First-principles data

According to PBEsol on r²SCAN geometries, a recoiling N atom in Si3N4 (β-Si3N4 structure, off the threefold axes, bonded to 3 Si, 182-atom cell at 0 K, kicked about 3° off [-1010], 55° from pointing at a bonded neighbour, on a line that passes 0.5 Å from the N atom 4.1 Å ahead, one trajectory after a recoil of 17.2 eV) (remark: not checked against measurements) has an energy stored in the relaxed damage of 9.53 eV.
According to HSE06 (relaxed in HSE06), hydrogen interstitial defect in amorphous In-Ga-Zn oxide of metal composition In:Ga:Zn = 2:1:1 (sample #8 (171 atoms), Fermi level at the CBM, relative to ½H₂) (remark: a learned potential made the glass; not checked against measurements) has a formation energy at the most stable site (charge +1) of -1.42 eV and a formation energy at the most stable site (charge -1, counting only the hydride at -1) of 0.84 eV.
At the HSE06 on r²SCAN geometries level, a Ga atom (bonded to 4 O at 1.83 to 1.90 Å) in non-crystalline In-Ga oxide of metal composition In:Ga = 2:1 (melt-quench model no. 1, without defects) (remark: such values missed their lab check; a learned potential made the glass) shows a quadrupole coupling C_Q of ⁷¹Ga of -16.4 MHz.
According to ωB97M-V//ωB97X-D3(BJ), the gas-phase dissociation Rh(SiH3)⁺ (rearranged) → Rh + SiH3⁺ (remark: not checked against measurements; a ground state's spin is unsure; an atom's spin-orbit lowering may be too small) has a dissociation energy at 0 K of 3.70 eV.
At the rev-vdW-DF2 level, the band of the rock of NH2 bonded to Al (mixed with the rock of CH3 bonded to Si; one mode per cell) at the reacting site after the step N-H* + SiMe3(NMe2) → N-SiMe3* + HNMe2 on AlN(10-10), with one NH2 on each top Al and one H on each top N (0.9 nm² cell) (remark: the product may have lower forms) shows a harmonic wavenumber of 747 cm-1.
At the RPBE//r²SCAN+rVV10 level, the reaction Al* + F* + Al(CH3)3(g) → Al(CH3)* + AlF(CH3)2(g) at a top Al atom (originally bonded to 4 F and 2 O) on AlOF in amorphous form (surface: rebuilt, cell area: 1.39 nm²) (remark: not checked against measurements; one site of one small amorphous model) shows a reaction energy of the ligand's uptake of 0.23 eV.
According to rev-vdW-DF2, the reaction SiClOH* → OH* + SiCl* on Mo/Si-terminated tetragonal MoSi2(110) (remark: this method missed its lab check) has an activation barrier from the adsorbed reactant of 0.85 eV.
According to r²SCAN on r²SCAN+rVV10 geometries, the reaction Si-N + NH3 → Si-NH2 + H-N of one molecule with one Si-N bond in amorphous Si₂N₂O network (at one Si–N bond (1.76 Å) chosen for its low-lying transition state, where the attacked Si has 2 O and 2 N neighbors and the leaving N has 3 Si, at 116° and 130° to the bond) (remark: barely checked against measurements; a learned potential made the glass; probably about 0.2 eV too low, to judge by coupled cluster on molecules) has a transition-state energy (relative to the free gas and the empty glass) of 0.70 eV and an activation barrier (from the molecule's lowest state beside the bond) of 0.56 eV.
According to GGA-PBEsol, Mo substituting for Si at the coincidence interface of tetragonal MoSi2(110) with Ti(0001) (area per antisite 0.71 nm², commensurate at 4:9 surface cells, twist angle of 0.1°, in-plane strains of 2.8% and 2.5% in Ti) (remark: the same calculation in r2SCAN missed its lab check; an idealized interface, with no sites tried inside the Ti; a lower, rearranged form isn't counted; the conductor would break within itself first) has a Rice-Wang change in the work of separation per antisite atom (negative if embrittling) (antisite atom on the Ti fracture surface) of 1.85 eV.
At the ωB97M-V//ωB97X-D3(BJ) level, the gas-phase reaction SiH₃N(CH₃)₂ + Al(CH₃)₃ → SiH₂(CH₃)(N(CH₃)₂) + AlH(CH₃)₂ (remark: not checked against measurements) shows a reaction enthalpy at 298 K of -3.4 kJ/mol, a Gibbs energy of reaction at 100 °C and 1 bar of -2.5 kJ/mol, a Gibbs energy of reaction at 200 °C and 1 bar of -2.2 kJ/mol, a Gibbs energy of reaction at 300 °C and 1 bar of -1.9 kJ/mol and a Gibbs energy of reaction at 400 °C and 1 bar of -1.7 kJ/mol.
According to LDA, wurtzite AlN with Mg on 16.7% of the cation sites and Zr on 16.7% of the cation sites ((0001) film at -1% biaxial strain, one quasi-random Al32Mg8Zr8N48 cell, single domain) (remark: not checked against measurements) has a piezoelectric constant e33 of 2.28 C/m², a piezoelectric constant e31 of -0.77 C/m², a piezoelectric constant e15 of -0.42 C/m² and a piezoelectric constant e31,f of a clamped film of -1.98 C/m².
According to r²SCAN, Cl on C's site next to vanadium (V, which isn't a vacancy) on Si's site in 4H-SiC (P63mc) (4H polytype, charge -1, Cs symmetry) has a mean distance from Cl to 2 Si neighbours (for the defect's Cl) of 2.217 Å and a net spin moment of 3 μB.
According to optB88-vdW//r²SCAN+rVV10, WF6 adsorbed on a full inhibitor layer of butanethiol (bound by BuSH → C4H9S* + ½ H2; 5.6 per nm²), less one molecule per cell, on clean TiN(100) surface (1.78 nm² of surface per supercell) (remark: not checked against measurements; it binds more strongly between the inhibitors; the reference layer relaxed to a lower form) has a molecular adsorption energy (negative if bound) of -0.68 eV.
According to GGA-PBEsol, the band of the Si-O stretch of O bonded to two Hf and Si (mixed with the skeletal bend at Si bonded to three C and O; one mode per cell) at the reacting site after the step O-H* + SiMe3(NMe2) → O-SiMe3* + HNMe2 on hydroxylated (-111) surface of monoclinic HfO₂ with 2.3 terminal OH/nm² and 2.3 bridging OH/nm² (computational cell 1.3 nm² in area) (remark: not checked against measurements; the product may have lower forms; rough, from few k-points) has an infrared intensity (per cell, summed over both in-plane directions) of 6.8 km/mol.
At the r²SCAN+rVV10 level, one adsorbed Ru atom at an A-type step (square, {100}-like step face) on Ru(0001) (remark: this method missed its lab check on metal adatoms; the slab's magnetism may be an artefact) shows an adsorption energy at the step's foot, from the free atom (negative if bound) of -6.344 eV.
At the r²SCAN+rVV10 level, adsorption structure of O₂ on bare, non-hydroxylated β-Mo₂N(001) (coverage 0.69 per nm², reacted: split into 2 × O (on Mo), 1 O-O bond opened) (remark: this method missed its lab check; the surface is metastable, as it has a lower form; other products may be lower) shows a reactive adsorption energy from the gas (negative if exothermic) of -6.72 eV.
According to r²SCAN + Boltzmann transport, fcc Cu(111) with a single Cl adatom per supercell (A = 89 Å² per surface cell) (remark: this method missed its lab check) has a diffuseness 1 - p of electron scattering (share of drift momentum lost, 0 if specular) of 0.329, an added resistivity times thickness per surface of a thick film of 3.83 μΩ cm nm, a diffuse-scattering cross-section per defect of 11.5 Å² and a rise in resistivity times thickness over the clean surface's, scaled to one defect per nm² of 1.34 μΩ cm nm.
According to rev-vdW-DF2 on r²SCAN+rVV10 geometries, the reaction Si-C + NH3 → Si-NH2 + H-C of one molecule with one Si-C bond in hydrogenated amorphous silicon carbide (SiC:H) with 42% H (modelled as Si40C44H60) (mean over 3 typical bonds) (remark: barely checked against measurements; the glass is a bond-switching model; probably about 0.2 eV too low, to judge by coupled cluster on molecules) has a transition-state energy (relative to the free gas and the empty glass) of 3.60 eV and an activation barrier (from the molecule's lowest state beside the bond) of 3.01 eV.
At the r²SCAN+rVV10 level, the reaction LaCl3(PMe3)2* + 3 H* (on O) → La vacancy holding 3 H + LaCl3(PMe3)2(g) at a top La atom (originally bonded to 6 O) on clean hexagonal La₂O₃(0001) surface (periodic surface cell, 1.20 nm² in area) (remark: not checked against measurements; a state may be metastable; the last uptake includes an O atom's return to its site) shows a desorption energy of the etch product of 4.22 eV.
According to transition-state theory on r²SCAN+rVV10, one HCl molecule in porous OSG (SiCOH) with CH3/Si = 2/3 (Si₂₇C₁₈O₄₅H₅₄ cell) (at the bottleneck in one periodic cell, closest contact 2.12 Å between H of the gas and H of the glass, opening centred 3.18 Å from the nearest atom of the undisturbed structure) (remark: not checked against measurements; the glass is a bond-switching model; the top is approximate, as no saddle converged; uncertain by an order of magnitude or more; a real film may be far more permeable) has a log10 of the permeability in mol/(m s Pa) (that cell's, dilute gas, 200 °C) of -12.1 and a log10 of the permeability in mol/(m s Pa) (that cell's, dilute gas, 400 °C) of -12.5.
According to HSE06-D3(BJ)//r²SCAN+rVV10, the reaction Hf(NEtMe)4 → Hf(NEtMe)3* + NEtMe* (dissociative adsorption) on bare α-quartz SiO2(0001), closed by siloxane bridges (1.44 nm² cell) (remark: not checked against measurements; may be largely strain) has a reaction energy (from the separated reactants to the product) of 2.23 eV.
At the HISS level, interstitial O in amorphous Ga-Zn oxide (Ga:Zn = 1:5) (at a site where it rests at charge 0 as a peroxide ion, with O bonded to Zn at 1.99 Å, Zn at 2.02 Å, and O bonded to Zn at 2.05 Å, Zn at 2.12 Å) (remark: a learned potential made the glass; not checked against measurements, and a related check on crystals missed; a single hole may be bound too weakly; one site in one model) shows an effective correlation energy U of -0.14 eV.
According to r²SCAN, a vacancy–H defect pair (Vac(W)–Hᵢ) in 2H-tungsten diselenide (2H polytype, at the measured lattice, charge -1, C2v symmetry, local vibrational mode: the 3rd highest of 3, a bend or wag of H across its bonds to W and W) (remark: the ground state's spin is unsure; may depend on the cell's size and k-points) has a share of the mode's kinetic energy (on the defect's H) of 0.99 and an angle of the motion from the c axis (for the defect's H) of 0 degrees.
According to RPBE on r²SCAN geometries, Mo diffusing by the vacancy mechanism in tantalum disilicide (P6₂22, no. 180) (at a Ta lattice site with a paired Ta vacancy, rich limits bounded by the pure elements or by spontaneously forming vacancies, no competing compounds included) (remark: the same calculation in r2SCAN missed its lab check; an upper bound; a lower path may be missing; diffusion in real samples may be far faster) has an activation energy of diffusion with equilibrium vacancies (Ta-rich) of 8.29 eV and an activation energy of diffusion with equilibrium vacancies (Si-rich) of 6.95 eV.